- sapphire (Al2O3), aluminum-site carbon (C(Al)), charge 0, spin 1/2, about C3 symmetry, nucleus: Al with 6 O at 1.83 to 1.97 Å, 2.95 Å from the atom with the most spin, mean of 3 alike: PBEsol on HSE06 geometries quadrupole coupling eQVzz/h of ²⁷Al 5.47 MHz, net spin on the atom (in its Voronoi cell) 0.004 electrons
- a-InGaZnO4, In atom (neighbours O at 2.07, 2.08, 2.15, 2.17 and 2.18 Å; nearest metal In at 3.19 Å; 4.97 Å from the defect) at an O vacancy (charge +1; the missing O was bonded to 2 In, 1 Ga and 1 Zn; nearest metals In at 2.1 Å, In at 2.2 Å, Ga at 2.4 Å, Zn at 2.5 Å and In at 3.2 Å): HSE06 on r2SCAN geometries (remark: not checked against measurements; a learned potential made the glass; this method's Ga and In couplings were 30 to 70% too small in two measured radicals; the isotropic part lacks core polarization; this form is never the stable one in HSE06) isotropic ¹¹⁵In hyperfine coupling 43.1 MHz, principal ¹¹⁵In hyperfine value (smallest in size) 41.3 MHz, principal ¹¹⁵In hyperfine value (middle in size) 42.1 MHz, principal ¹¹⁵In hyperfine value (largest in size) 46.0 MHz
- oxygen vacancy near the a-La2O3/a-SiO2 interface, 0.5 Å into the amorphous La2O3 from interface 1, total charge 0, reaction: the O vacancy + H2 → 2 H on its cations: HISS (remark: one path at one site in one model; not checked against measurements) forward barrier 0.26 eV, reverse barrier 1.25 eV, reaction energy (final less initial state) -0.99 eV
- a Si dangling bond (backed by three C) near the interface of SiO2 on the polar faces of 4H-SiC, 0.8 Å into the 4H-SiC from interface 1, the Si face, (0001), of 4H-SiC against SiO2, total charge +1, reaction: Si-H + H in a bond of the channel → bare Si + H2: DFT-r2SCAN (remark: one path at one site in one model; the H2 is bound to the site; the same calculation in HSE06 missed its lab check) forward barrier 0.50 eV, reverse barrier 0.89 eV, reaction energy (final less initial state) -0.38 eV
- dissociation of adsorbed WOF4 into WF4* and O* on Si-terminated t-WSi2(112) (tetragonal): harmonic transition-state theory on RPBE//rev-vdW-DF2 (remark: the surface itself rearranges; a lower path, on which other bonds change too, may exist; only an estimate, as no saddle converged) log10 of the backward rate constant in s⁻¹ (300 °C, per site at unit coverages) -4.6
- wurtzite GaN with Sc on 25% of the cation sites, (0001) film at -1% biaxial strain, one quasi-random Ga36Sc12N48 cell, single domain: r2SCAN+rVV10 clamped-ion piezoelectric constant e33 -0.94 C/m², internal-strain part of the piezoelectric constant e33 2.18 C/m², clamped-ion elastic constant C33 396 GPa
- gas-phase dissociation Ni(PMe3) → Ni + PMe3: CCSD(T)//ωB97X-D3(BJ) (remark: not checked against measurements; some of this molecule's thresholds have a large triples correction; a ground state's spin is unsure) bond dissociation energy at 0 K 1.78 eV
- amorphous In-Ga-Zn-O (In:Ga:Zn = 1:2:1), Ga atom (bonded to 4 O; 2.55 Å from the defect) (the higher in shift of 2 such) at interstitial H (charge +1; as a hydroxyl; nearest metals Ga at 2.5 Å, Ga at 2.5 Å, In at 2.6 Å, Ga at 2.9 Å and Ga at 3.3 Å): DFT-r2SCAN (remark: not checked against measurements; a learned potential made the glass; without the cell's charged background, about 0.2 eV higher per unit of positive charge; with the core hole its sign may differ) initial-state Ga 1s binding-energy shift (relative to its element's mean in the defect-free film) 0.14 eV, initial-state Ga 1s binding-energy shift (relative to the same atom without the defect) 0.07 eV
- neutral Tc atom interacting with a neutral Tl atom in vacuum, lowest electronic state found: scalar-relativistic r2SCAN energy of the next electron configuration found above the lowest (0.4 Å apart) 0.99 eV, energy of the next electron configuration found above the lowest (0.45 Å apart) 0.19 eV, energy of the next electron configuration found above the lowest (0.5 Å apart) 0.08 eV, energy of the next electron configuration found above the lowest (0.7 Å apart) 0.89 eV, energy of the next electron configuration found above the lowest (0.8 Å apart) 0.60 eV, energy of the next electron configuration found above the lowest (0.9 Å apart) 0.38 eV
- adsorbate-free (111) surface of CoSi2 with Si/Co/Si as its top three atomic layers, surface Co atom (bonded to 7 Si, and to I of the adsorbate; 0.4 Å below the adsorbate-free surface's top heavy atom) beside intact adsorbed HI, coverage 0.91 per nm²: r2SCAN ΔSCF on r2SCAN+rVV10 geometries (remark: its lab check passed, but had no case like this; its calibration, in a metal, may not carry over; at best metastable, as a reacted form is lower) core-level Co 2p3/2 binding energy (from the Fermi level, calibrated to one measured line) 778.23 eV
- zinc blende GaN with Zn on 25% of the cation sites and Hf on 25% of the cation sites, stress-free, one quasi-random Ga24Zn12Hf12N48 cell: HSE06 on r2SCAN+rVV10 geometries (remark: not checked against measurements) energy relative to the wurtzite phase 37.5 meV per formula unit
- dissociative electron attachment to gas-phase SiHClBr2 yielding SiHBr2⁻ + Cl: B2GP-PLYP-D3(BJ)//ωB97X-D3(BJ) (remark: not checked against measurements) thermochemical threshold energy at 0 K 2.07 eV
- Ru(0001) with a terrace Cl density of 6.0 per nm², etch step *RuO3 + *Cl → RuO3Cl(g) (the Ru is an adatom, and takes Cl from the terrace), 1.01 nm² cell: r2SCAN+rVV10 (remark: not checked against measurements; the open-shell product is less sure; the product is barely a minimum) desorption energy of the gaseous product 4.52 eV
- Lu3Ir3Ga8 [Immm], r2SCAN structure, axes a < b < c: r2SCAN+SOC ballistic conductance per area (across the (001) plane) 0.208 ×10¹⁵ S/m², ballistic conductance per area (across the (100) plane) 0.396 ×10¹⁵ S/m², ballistic conductance per area (across the (010) plane) 0.312 ×10¹⁵ S/m², ballistic conductance per area (across the (110) plane) 0.383 ×10¹⁵ S/m², ballistic conductance per area (across the (101) plane) 0.380 ×10¹⁵ S/m², ballistic conductance per area (across the (011) plane) 0.296 ×10¹⁵ S/m²
- TaHCl4 adsorbed on the Al-terminated Al3Ta(110) surface: rev-vdW-DF2 net Bader charge on the adsorbate -2.06 e, work function change on adsorption (one adsorbate per 1.4 nm²) 0.96 eV, highest harmonic wavenumber of the adsorbate 1505 cm-1
- gas-phase ion-pair formation e⁻ + BMeEt → BEt⁺ (rearranged) + CH3⁻ + e⁻: ωB97M-V//ωB97X-D3(BJ) (remark: not checked against measurements) thermochemical threshold energy at 0 K 11.64 eV